HSE06 on r2SCAN geometries gives Al-substituted CdTe (F-43m, 3.12% Al occupancy on the Cd site, 4.5×10²⁰ cm⁻³) (ordered doping with neutral centers, lattice parameters constrained to undoped r2SCAN+rVV10 values, excluding spin-orbit coupling) (remark: this method missed its lab check; the sampled k-points may miss some valleys) a Fermi energy measured from the top of the valence band of 2.514 eV, a shift of the absorption edge to higher energy of 1.077 eV, an electron optical effective mass of 0.347 mₑ and an unscreened plasma frequency of 1.34 eV.
r2SCAN predicts that hafnium-doped Ga₂O₃ in the α (R-3c) phase (Hf on 6.25% of Ga sites, 2.6×10²¹ Hf atoms per cm³) (regularly spaced neutral dopants, constrained to the pristine r2SCAN cell, no SO coupling) (remark: the same calculation in HSE06 missed its lab check) has a Fermi energy measured from the top of the valence band of 5.429 eV, an electron optical effective mass of 0.584 mₑ and an unscreened plasma frequency of 2.47 eV.
HSE06 on r2SCAN geometries predicts that InAlP₂ (P-4m2) with 3.12% S substitution for P (6.8×10²⁰ cm⁻³) (ordered alloy, periodically repeated neutral dopants, lattice constants fixed at the undoped r2SCAN values, no SOC) (remark: this method missed its lab check; the sampled k-points may miss some valleys) has a Fermi energy measured from the top of the valence band of 2.539 eV, an electron optical effective mass of 0.419 mₑ and an unscreened plasma frequency of 1.50 eV.
r2SCAN gives InGaZnO₄ (R3m) with [Br_O] = 7.7×10²⁰ cm⁻³ (1.56% of all O sites) (Ga, Zn in separate layers, ordered array of neutral dopants, site adjacent to 1 Ga and 3 Zn atoms, undoped-host r2SCAN cell, SOC off) (remark: the same calculation in HSE06 missed its lab check) a Fermi energy measured from the top of the valence band of 2.826 eV, a shift of the absorption edge to higher energy of 1.086 eV, an electron optical effective mass of 0.385 mₑ and an unscreened plasma frequency of 1.66 eV.
LAK on r2SCAN geometries predicts that Zn₂SnO₄ (P₄₁₂₂) with 3.12% of the O sites occupied by H (1.5×10²¹ cm⁻³) (ordered neutral dopants, site coordinated by 3 Zn + 1 Sn, undoped-host r2SCAN lattice, point symmetry 1, no SOC) (remark: the same calculation in HSE06 missed its lab check; the Fermi level is uncertain) has a Fermi energy measured from the top of the valence band of 3.601 eV and a shift of the absorption edge to higher energy of 1.333 eV.
LAK on r2SCAN geometries gives I-doped SnO₂ (P42/mnm, 2.08% of O sites substituted, 1.1×10²¹ cm⁻³) (neutral dopant superlattice, lattice fixed at the undoped r2SCAN value, Cs site, without SOC) (remark: the same calculation in HSE06 missed its lab check; another form is close in energy, and other methods may prefer it; the Fermi level is uncertain) a Fermi energy measured from the top of the valence band of 3.625 eV and a shift of the absorption edge to higher energy of 1.623 eV.